DFT results

Compound, Space group, Case, Theory, Remark, Result, observed
ScZnGaAl, Pmmm, -, DFT (PBEsol), -, "density of states within about 0.2 eV of the Fermi level 0.302 states/eV per atom; mean Fermi velocity 7.552 10⁵ m/s; shear modulus (Hill average) 68.95 GPa; Young's modulus (Hill average) 165.2 GPa; Drude plasma energy (mean over directions) 5.508 eV; resistivity times mean free path, ρλ (mean over directions) 13.69 10⁻¹⁶ Ω m²", -
Bi₂SSeTe, P2₁/m, -, GW (G0W0 from r2SCAN), -, calculated smallest direct gap 1.008 eV, -
MoTi5N6, P4/mmm, -, DFT-LDA, -, calculated band gap 0.0 eV, -
TlPtTa, F4̄3m, -, DFT (PBEsol), -, formation energy -0.1 eV per atom, -
InLiS₂, R3m, -, HSE06 hybrid DFT, -, calculated band gap 1.8 eV, "InLiS2 (orthorhombic, Pna21): band gap 3.57 eV"
ordered HgSe₀.₄Te₀.₆, R3m, uniaxially strained by -0.75% along [11̄00], Stillinger-Weber (force field), -, "energy relative to the unstrained cell 0.246 meV/atom; uniaxial stress, positive in tension -0.318 GPa", -
PtPdCo2, Cmmm, -, DFT-LDA, -, density of states within about 0.4 eV of the Fermi level 1.318 states/eV per atom; spin polarisation near the Fermi level -61.64 %; largest spin moment on one atom 1.799 μB, -
ordered TlCd₀.₅Zn₀.₅F₃, P4/mmm, -, r2SCAN meta-GGA, -, mean electron effective mass 0.52 electron masses, -
TaPt2, Immm, +1.2% shear strain between [100] and [010], DFT (PBEsol), without LO-TO splitting, highest zone-center phonon frequency 173 cm⁻¹, -
GaNi₂Ta, P4/mmm, in the unit cell of VNi₂Ga, r2SCAN+rVV10, -, density of states within about 0.2 eV of the Fermi level 0.609 states/eV per atom; mean Fermi velocity 4.816 10⁵ m/s, -
ordered CsAgZn₀.₅Hg₀.₅Se₂, C222, -, AM05, doubtful: the cell and its end members may not have kept one structure, energy of mixing from CsAgHgSe2 and CsAgZnSe2 in the I-4m2 structure -9.086 meV/atom, -
SnCdAg₂SeSTe₂, Cm, -, DFT (PBEsol), -, volume 29 Å³ per atom, -
TaCrSrBaO₆, F4̄3m, at 4 gigapascals, HSE06 hybrid DFT, not the ground state, lowest optical phonon at the zone centre (negative if imaginary) 82.80 cm⁻¹, -
Y₂AsN, P4/mmm, at 10 gigapascals, r2SCAN meta-GGA, -, change in volume -7.840 %, -
ordered AgGa₀.₅Al₀.₅O₂, Pmma, -, r2SCAN meta-GGA, -, mean electron effective mass 0.42 electron masses, -
Zr₂N₂Te, P6₃/mmc, +1% (0001) biaxial strain, r2SCAN meta-GGA, -, strain normal to the (0001) plane -0.750 %, -